Simulation summary

At the PBEsol level, Bi2 Cs1 Na5(11$\bar{2}$0) surface [No. 156] (slab thickness = 5.4 Å) shows a surface energy of 0.25 J/m2.
At the MACE-MPA-0 (machine-learned potential) level, the (010) surface of Mg3SSe2 [Cc] (6.2 Å film) shows a surface energy of 0.51 J/m2.